Computed values

| Formula | Space group | Theory | Remark | E_mix (ref. Y2Au2Zn3 and Y2Au2Hg3, both C2/m) [meV per atom] |
|---|---|---|---|---|
| Y2Au2Zn2Hg | C2/m, no. 12 | DFT (LDA) | doubtful: it includes the strain energy of another functional's geometry | -19.00 |